{"formula": "Ca4Pd7Ge6", "sg": "I4/mmm, no. 139", "xc": "r²SCAN", "mass density [g/cm³]": 6.82, "signed distance to the hull of all other phases (positive above) [meV atom⁻¹]": 76, "atomisation energy per atom [eV/atom]": 4.24, "density of states at the Fermi level [per eV per atom]": 0.50}
{"formula": "NaMg2Au", "sg": "Fm-3m, no. 225", "xc": "r²SCAN", "V/N [Å^3/atom]": 19.4}
{"formula": "HgIn2Se4", "sg": "I-42m", "expt.": "HgIn2Se4 (defect chalcopyrite, I-4): density 6.3 g/cm³", "xc": "r²SCAN", "mass density [g/cm³]": 6.08, "signed distance to the hull of all other phases (positive above) [meV atom⁻¹]": -27, "atomisation energy per atom [eV/atom]": 2.79}
{"formula": "Cs3Ag2Ge2Cl9", "sg": "Cm, no. 8", "xc": "r²SCAN", "net magnetization [μB per atom]": 0.00}
{"formula": "CuTiTe2", "sg": "P3m1, no. 156", "xc": "r²SCAN", "formation energy per atom [eV/atom]": -0.46}
{"formula": "MgPd2Sn", "sg": "Fm-3m, no. 225", "case": "pair: Mg Sn", "xc": "PET-MAD, in a cluster expansion on structures that the potential relaxed and DFT didn't", "disordering temperature from a cluster expansion fitted to a machine-learning potential [K]": 2150, "complete disordering temperature (MLIP-based cluster expansion) [K]": 2224, "cluster-expansion antisite content at 1000 K based on a machine-learning force field [%]": 0.1, "ordering energy from an MLIP-based cluster expansion [meV atom⁻¹]": 77}
{"formula": "SrNiIn2", "sg": "Cmcm, no. 63", "xc": "r²SCAN", "spectral width of the hyperbolic region [eV]": 0.00, "chroma C*": 2, "lightness index L*": 75, "colour coordinate a*": 0.00, "CIELAB b*": -2, "minimum plasma energy over polarizations [eV]": 3.31}
{"formula": "Ti2CN", "sg": "I4_1/amd, no. 141", "xc": "r²SCAN", "V/N [Å^3/atom]": 9.8}